{"formula": "niobium rhodium antimonide NbRhSb", "sg": "F4̄3m, cubic", "xc": "DFT (r2SCAN)", "highest zone-centre line's slope with pressure [cm⁻¹ per GPa]": 2.80, "highest zone-centre line's Grüneisen parameter": 2.21, "highest Raman-active line's slope with pressure [cm⁻¹ per GPa]": 2.80, "least Grüneisen parameter of a zone-centre line above 50 cm⁻¹": 2.01, "bulk modulus under hydrostatic pressure [GPa]": 163, "highest vibration at Γ, without the longitudinal shift [cm⁻¹]": 207}